Calculated properties

DFT (r2SCAN) gives Cs2Rb2NaAg3S4 (space group Fmm2) (on the lattice of Cs2Rb2K3NaS4) (remark: without LO-TO splitting) a top zone-centre optical mode of 187 1/cm.